DFT results

Crystal & Symmetry & Functional & Result \\
\hline
LaV2Si2C & P4/mmm & r²SCAN & volume per atom 15.4 Å³/atom \\
SrAgSb & P-6m2 & MACE-MPA-0 (machine-learned potential) & formation energy per atom -0.72 eV/atom \\